First-principles data

Compound  Space group  Method  Calculated E_g^dir [eV]
Mg2O(OH)2  P-3m1  HSE06 hybrid DFT  5.90